Simulation summary

crystal  symmetry  case  theory  remark  result
baddeleyite-type hafnia  -  Ti atom occupying a Hf lattice site, net magnetization 1 μB (q = +1), 0 μB (q = 0)  HISS  such values missed their lab check  E_em for electron capture at q = +1 (vertical, if radiative) 4.23 eV
beta-silicon nitride  -  silicon–nitrogen divacancy, N site type: 3 × Si at mean 1.73 Å, spin polarization 3 μB at q = +2 and 2 μB at q = +1  HSE06  the same atoms are lower as another defect; the spin is unsure; such energies were too low in their lab check  E_em for electron capture at q = +2 (vertical, if radiative) 4.68 eV; vertical excitation energy from the VBM to the defect level, initial charge state +2 1.09 eV
α-quartz silicon dioxide  P3_221  P atom occupying an O lattice site, net magnetization 1 μB (q = 0), 0 μB (q = -1)  HISS  such values missed their lab check  E_em for electron capture at q = 0 (vertical, if radiative) 2.23 eV; Franck-Condon photoionization energy for electron release from charge -1 4.28 eV; vertical PL energy, valence band hole captured by the defect at q = -1 4.69 eV; vertical excitation energy from the VBM to the defect level, initial charge state 0 6.75 eV
4H-SiC  P63mc  Mg on Si's site, on the quasi-cubic site of Si, net spin 2 μB at charge 0 and 1 μB at charge -1  r2SCAN  such energies were too low in their lab check  E_em for electron capture at q = 0 (vertical, if radiative) 1.96 eV; Franck-Condon photoionization energy for electron release from charge -1 2.37 eV; vertical PL energy, valence band hole captured by the defect at q = -1 0.24 eV; vertical excitation energy from the VBM to the defect level, initial charge state 0 0.65 eV